Simulation summary

[r2SCAN+rVV10] ClMgS₂Sb (C2/m): magnitude of e²qQ/h at the Cl site = 8.87 MHz, highest nuclear quadrupole resonance frequency of chlorine = 4.79 MHz